First-principles data

formula & symmetry & system & method & remark & E_f [eV per atom] & experiment \\
\hline
In2B4SbAs5 & Cm & - & HSE06 & doubtful: it includes the strain energy of another functional's geometry & 0.2 & - \\
ordered Ag2HgSnSe0.5S3.5 & P1, No. 1 & - & SevenNet-0 (machine-learned potential) & - & -0.2 & - \\
thallium silver hydride (Tl3AgH4) & Imm2, No. 44 & - & PBEsol & - & 0.3 & - \\
barium zirconium tungsten nitride (BaZrWN4) & P2_1/m, No. 11 & - & HSE06 & - & -1.0 & - \\
intermetallic CaNiPd3Ga6 & P-6m2, No. 187 & - & r2SCAN & - & -0.6 & - \\
La2 S1 Te2 & Cmc2_1, No. 36 & - & vdW-DF3-opt1 & doubtful: it includes the strain energy of another functional's geometry & -1.8 & - \\
GaAl6N7 & Imm2 & - & optPBE-vdW & - & -1.4 & - \\
intermetallic Y3Au5 & P-62m, No. 189 & - & PBEsol & - & -0.8 & - \\
B1 S5 Y6 & C2/m, No. 12 & - & r2SCAN+SOC & doubtful: it includes the strain energy of another functional's geometry & -2.1 & - \\
intermetallic ZrRuIn & Cmcm, No. 63 & - & WC & doubtful: it includes the strain energy of another functional's geometry & -0.4 & - \\
Ni2HfGe2 & P4/nmm & - & SevenNet-0 (machine-learned potential) & - & -0.5 & - \\
SnGeSi2O8 & Pm & - & SevenNet-l3i5 (machine-learned potential) & - & -2.0 & - \\
intermetallic CrRh2 & I4/mmm, No. 139 & - & PET-OMat-S (machine-learned potential) & - & -0.1 & - \\
Sb2O3 & Pccn & - & r2SCAN & - & -1.5 & formation enthalpy -706.1 kJ/mol (valentinite, 298.15 K) \\
ordered V2Al0.5Ga2.5 & P1, No. 1 & - & PET-MAD-S 1.6 (machine-learned potential) & - & -0.2 & - \\
thulium hydride (TmH3) & P6_3/mmc, No. 194 & - & MS1 & doubtful: it includes the strain energy of another functional's geometry & -0.6 & - \\
ordered Mg0.4Hg0.2Zn0.4Se & I-4m2, No. 119 & - & PET-MAD-S 1.6 (machine-learned potential) & - & -1.0 & - \\
Zn4CdIn3Ga4 & I4mm & - & PBEsol & - & 0.0 & - \\
Hf4TaSe10 & P-3m1 & - & HSE06+D3(BJ) & doubtful: it includes the strain energy of another functional's geometry & -1.4 & - \\
VPtSe3Te & Pm & sheet, 1 layer & TM & doubtful: it includes the strain energy of another functional's geometry & -0.5 & - \\
C1 Ge4 Sn1 & Cm, No. 8 & - & PBEsol & - & 0.4 & - \\
Co10 Cr1 Mo1 Ti2 W2 & Imm2, No. 44 & - & r2SCAN & doubtful: it includes the strain energy of another functional's geometry & 0.1 & - \\
Co1 Ge1 Pd2 Sb7 & P1, No. 1 & - & r2SCAN & - & -0.1 & - \\
CuAg2Ni3O6 & C2/m & - & PBEsol & doubtful: it relaxed to a cell whose proportions differ from the given one's by over 8% & -0.7 & - \\